| compound | case | functional | remark | result |
|---|---|---|---|---|
| reaction Ru(CH2CHCHCH2)(PhEt)* → Ru(PhEt)* + CH2CHCHCH2* on Ru(10-15) precovered with 11.8 H per nm² | 1.69 nm² cell, PhEt: ethylbenzene | harmonic transition-state theory on RPBE//rev-vdW-DF2 | an adsorbate's ring lies on the surface, and has nearly left its metal; may be too fast, as any rise to the separated fragments isn't counted | log10 of the rate constant of the forward reaction in s⁻¹ at 200 °C 9.6; log10 of the rate constant of the forward reaction in s⁻¹ at 300 °C 10.3; log10 of the rate constant of the forward reaction in s⁻¹ at 400 °C 10.7 |
| surface decomposition of SiBrCl₂* to SiBrCl* + Cl* on the Si termination of Mo₅Si₃(110) | - | harmonic transition-state theory on rev-vdW-DF2 | this method missed its lab check on barriers | log10 of the rate constant of the forward reaction in s⁻¹ at 200 °C 9.6; log10 of the rate constant of the forward reaction in s⁻¹ at 300 °C 10.2; log10 of the rate constant of the forward reaction in s⁻¹ at 400 °C 10.6; common logarithm of the rate constant of the back reaction in s⁻¹ per site, at 300 °C and unit coverages 2.6 |
| the reaction Rh(C2H4)2(Cp)* → Rh(C2H4)2* + (Cp)* on Rh(100) | - | harmonic transition-state theory on rev-vdW-DF2 | this method missed its lab check on barriers; an adsorbate's ring lies on the surface, and has nearly left its metal; the barrier may be too low, as DFT didn't follow the whole path | log10 of the rate constant of the forward reaction in s⁻¹ at 200 °C 10.4; log10 of the rate constant of the forward reaction in s⁻¹ at 300 °C 10.8; log10 of the rate constant of the forward reaction in s⁻¹ at 400 °C 11.1 |
| reaction Ru(tmm)(CO)3* → Ru(CO)3* + tmm* on Al-terminated RuAl(100) precovered with 3.1 CH3CH(CH2)CH3 per nm² | 1.61 nm² cell, tmm: trimethylenemethane | harmonic transition-state theory on r²SCAN+rVV10//rev-vdW-DF2 | the same calculation in rev-vdW-DF2 missed its lab check on clean surfaces' barriers; only an estimate, as no saddle converged; may be too fast, as any rise to the separated fragments isn't counted | log10 of the rate constant of the forward reaction in s⁻¹ at 200 °C -20.3; log10 of the rate constant of the forward reaction in s⁻¹ at 300 °C -14.5; log10 of the rate constant of the forward reaction in s⁻¹ at 400 °C -10.5; common logarithm of the reaction probability per surface collision from the gas phase at 300 °C, layer blocking not included -23.5 |
| SiCl₄* → SiCl₃* + Cl* on Si-terminated C54-TiSi₂(111) with preadsorbed CH₃CH(CH₃)O at 3.7 nm⁻² | in-plane cell area 1.36 nm² | harmonic transition-state theory on RPBE//rev-vdW-DF2 | the surface itself rearranges; the barrier may be too low, as DFT didn't follow the whole path; may be too fast, as any rise to the separated fragments isn't counted; the reactant is unbound in this method, so this means little | log10 of the rate constant of the forward reaction in s⁻¹ at 200 °C 2.1; log10 of the rate constant of the forward reaction in s⁻¹ at 300 °C 4.1; log10 of the rate constant of the forward reaction in s⁻¹ at 400 °C 5.5 |
| dissociation of adsorbed CH₂CH into C₂H₂* and H* on Al-terminated ZrAl₃(110) (D0₂₃ structure) | - | harmonic transition-state theory on RPBE//rev-vdW-DF2 | - | log10 of the rate constant of the forward reaction in s⁻¹ at 200 °C 2.3; log10 of the rate constant of the forward reaction in s⁻¹ at 300 °C 4.1; log10 of the rate constant of the forward reaction in s⁻¹ at 400 °C 5.4; common logarithm of the rate constant of the back reaction in s⁻¹ per site, at 300 °C and unit coverages 4.4 |
| the reaction SiH(CH3)3* → Si(CH3)3* + H* on Mo(110) precovered with 5.3 I per nm² | 1.12 nm² cell | harmonic transition-state theory on optB88-vdW//rev-vdW-DF2 | the same calculation in rev-vdW-DF2 missed its lab check on clean surfaces' barriers; may be too fast, as any rise to the separated fragments isn't counted | log10 of the rate constant of the forward reaction in s⁻¹ at 200 °C 3.0; log10 of the rate constant of the forward reaction in s⁻¹ at 300 °C 4.3; log10 of the rate constant of the forward reaction in s⁻¹ at 400 °C 5.2 |
| dissociation of adsorbed CHNH into adsorbed CH and NH on Al/Cu-terminated η2-CuAl(001) (axis setting b < c < a) | - | harmonic transition-state theory on optB88-vdW//rev-vdW-DF2 | the same calculation in rev-vdW-DF2 missed its lab check on barriers | log10 of the rate constant of the forward reaction in s⁻¹ at 200 °C -1.8; log10 of the rate constant of the forward reaction in s⁻¹ at 300 °C 0.9; log10 of the rate constant of the forward reaction in s⁻¹ at 400 °C 2.7; common logarithm of the rate constant of the back reaction in s⁻¹ per site, at 300 °C and unit coverages 0.2 |
| the reaction HfHCpN* → HfCpN* + H* on Hf/N-terminated HfN(100) | - | harmonic transition-state theory on rev-vdW-DF2 | this method missed its lab check on barriers | log10 of the rate constant of the forward reaction in s⁻¹ at 200 °C -0.2; log10 of the rate constant of the forward reaction in s⁻¹ at 300 °C 2.2; log10 of the rate constant of the forward reaction in s⁻¹ at 400 °C 3.9; common logarithm of the rate constant of the back reaction in s⁻¹ per site, at 300 °C and unit coverages 9.2 |
| surface reaction SiHCl₃* → SiHCl₂* + Cl* over CoSi(100) (Co/Si termination) at an iPr-amd coverage of 1.3 per nm² | 1.56 nm² cell, iPr-amd: N,N'-diisopropylacetamidinate | harmonic transition-state theory on RPBE//rev-vdW-DF2 | the saddle is mainly another motion than the bond's breaking; the reactant is unbound in this method, so this means little | log10 of the rate constant of the forward reaction in s⁻¹ at 200 °C 10.2; log10 of the rate constant of the forward reaction in s⁻¹ at 300 °C 10.6; log10 of the rate constant of the forward reaction in s⁻¹ at 400 °C 10.9 |
| loss of one H atom from adsorbed CH₃OH to the Ir(111) surface, leaving CH₂OH* and H*, at an oxygen precoverage of 9.7 atoms per nm² | in-plane cell area 1.03 nm² | harmonic transition-state theory on RPBE//rev-vdW-DF2 | the layer rearranges into a higher form than its reference, and a lower one may exist; the barrier may be too high, as the path starts above the reactants' lowest state; the search may have missed a lower arrangement of the layer; the reactant is unbound in this method, so this means little | log10 of the rate constant of the forward reaction in s⁻¹ at 200 °C -0.1; log10 of the rate constant of the forward reaction in s⁻¹ at 300 °C 2.2; log10 of the rate constant of the forward reaction in s⁻¹ at 400 °C 3.8 |
| the reaction CH3CH(CH3)NC(CH3)N* → CH3CH(CH3)NCCH3* + N* on Al/Cu-terminated θ-CuAl2(101) | - | harmonic transition-state theory on optB88-vdW//rev-vdW-DF2 | the same calculation in rev-vdW-DF2 missed its lab check on barriers; the surface itself rearranges | log10 of the rate constant of the forward reaction in s⁻¹ at 200 °C 1.7; log10 of the rate constant of the forward reaction in s⁻¹ at 300 °C 3.4; log10 of the rate constant of the forward reaction in s⁻¹ at 400 °C 4.7 |
| surface reaction AlI₃* → AlI₂* + I* on Al₃Sc (111), Al/Sc-terminated, carrying 3.0 Cp per nm² beforehand | in-plane cell area 2.03 nm² | harmonic transition-state theory on rev-vdW-DF2 | this method missed its lab check on clean surfaces' barriers; an adsorbed state may be short-lived; may include a further rebuilding of the surface; may be too fast, as any rise to the separated fragments isn't counted | log10 of the rate constant of the forward reaction in s⁻¹ at 200 °C 7.3; log10 of the rate constant of the forward reaction in s⁻¹ at 300 °C 8.3; log10 of the rate constant of the forward reaction in s⁻¹ at 400 °C 8.9 |
| reaction Ni(CO)* → Ni* + CO* on Si-terminated NiSi2(111) precovered with 15.6 Ni per nm² | in-plane cell area 1.15 nm² | harmonic transition-state theory on RPBE//rev-vdW-DF2 | - | log10 of the rate constant of the forward reaction in s⁻¹ at 200 °C -0.4; log10 of the rate constant of the forward reaction in s⁻¹ at 300 °C 1.8; log10 of the rate constant of the forward reaction in s⁻¹ at 400 °C 3.3; common logarithm of the rate constant of the back reaction in s⁻¹ per site, at 300 °C and unit coverages 4.9 |
| reaction Pt(MeCp)(CH3)2* → Pt(MeCp)(CH3)* + CH3* on Si-terminated PtSi(011) (axes b < a < c) | - | harmonic transition-state theory on RPBE//rev-vdW-DF2 | - | log10 of the rate constant of the forward reaction in s⁻¹ at 200 °C 6.5; log10 of the rate constant of the forward reaction in s⁻¹ at 300 °C 7.5; log10 of the rate constant of the forward reaction in s⁻¹ at 400 °C 8.3; common logarithm of the rate constant of the back reaction in s⁻¹ per site, at 300 °C and unit coverages -5.9 |
| reaction Ti(N(CH3)2)2Cl* → Ti(N(CH3)2)Cl* + N(CH3)2* on Si/Ti-terminated Ti5Si3(0001) | - | harmonic transition-state theory on r²SCAN+rVV10//rev-vdW-DF2 | the same calculation in rev-vdW-DF2 missed its lab check on barriers; run without spin, with rev-vdW-DF2's change with spin added; the program warned about an electronic state | log10 of the rate constant of the forward reaction in s⁻¹ at 200 °C 6.7; log10 of the rate constant of the forward reaction in s⁻¹ at 300 °C 7.8; log10 of the rate constant of the forward reaction in s⁻¹ at 400 °C 8.6; common logarithm of the rate constant of the back reaction in s⁻¹ per site, at 300 °C and unit coverages 6.9 |
| dissociation of adsorbed Al(N(CH₃)₂)(cyclopentadienyl) into adsorbed Al(cyclopentadienyl) and adsorbed N(CH₃)₂ on the Al-terminated (10-11) surface of Ni₂Al₃ | - | harmonic transition-state theory on rev-vdW-DF2 | this method missed its lab check on barriers | log10 of the rate constant of the forward reaction in s⁻¹ at 200 °C 6.2; log10 of the rate constant of the forward reaction in s⁻¹ at 300 °C 7.7; log10 of the rate constant of the forward reaction in s⁻¹ at 400 °C 8.8; common logarithm of the rate constant of the back reaction in s⁻¹ per site, at 300 °C and unit coverages 6.5 |
| CH₃CH₂I* dissociation to C₂H₅* + I* at the (111) surface of platinum | - | harmonic transition-state theory on optB88-vdW//rev-vdW-DF2 | the same calculation in rev-vdW-DF2 missed its lab check on barriers; further bonds break past the saddle | log10 of the rate constant of the forward reaction in s⁻¹ at 200 °C 10.6; log10 of the rate constant of the forward reaction in s⁻¹ at 300 °C 11.0; log10 of the rate constant of the forward reaction in s⁻¹ at 400 °C 11.2; common logarithm of the rate constant of the back reaction in s⁻¹ per site, at 300 °C and unit coverages 1.1; log10 of the reactive sticking probability at 300 °C 0.0 |
| the reaction Ni(cyclo[C(CHCH3)CHCHCHCH])(EtCp)* → Ni(EtCp)* + cyclo[C(CHCH3)CHCHCHCH]* on Ni/Si-terminated NiSi(010) (axes b < a < c) | - | harmonic transition-state theory on optB88-vdW//rev-vdW-DF2 | the same calculation in rev-vdW-DF2 missed its lab check on barriers; an adsorbate's ring lies on the surface, and has nearly left its metal; the surface itself rearranges | log10 of the rate constant of the forward reaction in s⁻¹ at 200 °C 9.8; log10 of the rate constant of the forward reaction in s⁻¹ at 300 °C 10.6; log10 of the rate constant of the forward reaction in s⁻¹ at 400 °C 11.2 |
| surface dissociation TiO(CH₃CH(CH₃)O)* → TiO* + CH₃CH(CH₃)O* on TiN(100) with N/Ti termination | - | harmonic transition-state theory on RPBE//rev-vdW-DF2 | - | log10 of the rate constant of the forward reaction in s⁻¹ at 200 °C -6.6; log10 of the rate constant of the forward reaction in s⁻¹ at 300 °C -3.2; log10 of the rate constant of the forward reaction in s⁻¹ at 400 °C -0.8; common logarithm of the rate constant of the back reaction in s⁻¹ per site, at 300 °C and unit coverages 7.7 |
| reaction Zr(N(CH3)2)3(Cp)* → Zr(cyclo[CCHCHCHCH])(N(CH3)2)3* + H* on Si-terminated ZrSi2(021) (axes c < a < b) | - | harmonic transition-state theory on optB88-vdW//rev-vdW-DF2 | the same calculation in rev-vdW-DF2 missed its lab check on barriers | log10 of the rate constant of the forward reaction in s⁻¹ at 200 °C 5.3; log10 of the rate constant of the forward reaction in s⁻¹ at 300 °C 6.3; log10 of the rate constant of the forward reaction in s⁻¹ at 400 °C 7.0; common logarithm of the rate constant of the back reaction in s⁻¹ per site, at 300 °C and unit coverages -1.1; log10 of the reactive sticking probability at 300 °C -2.0 |
| the reaction Al(dmap)(CH3)2* → Al(CH3)2* + dmap* on Al/Ni-terminated NiAl(110) precovered with 2.4 dmap per nm² | 1.64 nm² cell, dmap: 1-dimethylamino-2-propoxide | harmonic transition-state theory on RPBE//rev-vdW-DF2 | the layer has a lower arrangement that the search missed; the layer rearranges into a higher form than its reference, and a lower one may exist; may be too fast, as any rise to the separated fragments isn't counted; the reactant is unbound in this method, so this means little | log10 of the rate constant of the forward reaction in s⁻¹ at 200 °C -19.4; log10 of the rate constant of the forward reaction in s⁻¹ at 300 °C -14.1; log10 of the rate constant of the forward reaction in s⁻¹ at 400 °C -10.3 |
| the reaction Mo((CH3)3CN)2(N(CH3)2)2* → Mo((CH3)3CN)(N(CH3)2)2* + (CH3)3CN* on Si-terminated Mo3Si(110) | - | harmonic transition-state theory on rev-vdW-DF2 | this method missed its lab check on barriers; the barrier may be far too high, as the path may not begin at the reactant's lowest pose | log10 of the rate constant of the forward reaction in s⁻¹ at 200 °C -2.6; log10 of the rate constant of the forward reaction in s⁻¹ at 300 °C 0.0; log10 of the rate constant of the forward reaction in s⁻¹ at 400 °C 1.8 |
| surface reaction SiI₃N(C(CH₃)(NCH₃))(CH₃)(ads) → SiI₂N(C(CH₃)(NCH₃))(CH₃)(ads) + I(ads) on CoSi₂(110) (Co/Si termination) | - | harmonic transition-state theory on RPBE//rev-vdW-DF2 | a lower, chelated state may have been missed; the saddle has no imaginary mode on a rigid slab; DFT didn't follow the whole path; the reactant is unbound in this method, so this means little | log10 of the rate constant of the forward reaction in s⁻¹ at 200 °C 11.5; log10 of the rate constant of the forward reaction in s⁻¹ at 300 °C 11.7; log10 of the rate constant of the forward reaction in s⁻¹ at 400 °C 11.8 |